| crystal | space group | system | functional | remark | result |
|---|---|---|---|---|---|
| Y5CoHg4 | P4/mmm | - | PET-OMat-S (machine-learned potential) | - | second-order elastic constant C44 26.85 GPa; ν_VRH 0.323; longitudinal sound velocity vl (polycrystalline) 3.416 km/s; transverse sound velocity vt of the polycrystalline aggregate 1.745 km/s; Debye temperature from elastic constants 200.5 K |
| SnInSbTe4 | - | sheet | HSEsol | - | theoretical bandgap energy 0.58 eV |
| Hg2Ba4AsP3 | P1 | ordering with P1 symmetry, 44% of pairs unlike | HSE06 | - | theoretical bandgap energy 0.88 eV |
| CoFe3Ni4 | P4/mmm | +4.5% shear strain between [100] and [001] | GGA-PBEsol | - | mean nearest-neighbor separation 2.434 Å; min. Fe–1NN distance 2.440 Å; distance from Fe to its farthest first-shell neighbor 2.544 Å |
| Co2BO3F | R-3c | - | PBEsol+SOC | not the ground state | magnetic moment 0.86 μ_B/atom |
| silver bismuth oxide (Ag3BiO4) | Aem2 | - | GGA-PBEsol | doubtful | heat of formation -0.38 eV/atom |
| FeZrF6 | Fm-3m | - | GGA-PBEsol | - | N(E) within ~0.4 eV of EF 0.500 states/eV per atom; spin polarization near the Fermi level -100 %; max. atomic spin moment ms 3.445 μ_B |
| lanthanum silver silicide (LaAg6Si2) | P4/mmm | - | WC | - | N(E) within ~0.2 eV of EF 0.413 states/eV per atom |
| indium titanium copper oxide (In3TiCu2O6) | C2/m | - | r²SCAN | doubtful | magnetic moment 0.09 μ_B/atom |
| calcium scandium oxide (Ca3Sc4O9) | R3 | - | GGA-PBEsol | doubtful | mh* (harmonic average over directions) 1.269 m_0 |
| TiW2Al5 intermetallic | P4/mmm | +1% [110] uniaxial strain | r²SCAN | - | N(E) within ~0.2 eV of EF 0.558 states/eV per atom; E(ε) − E(0) 1.183 meV atom⁻¹; applied uniaxial stress (σ > 0 for tension) 2.591 GPa |
| CaMnO3 (calcium manganite) | Cmcm | - | GGA-PBEsol | - | magnetic moment 0.60 μ_B/atom |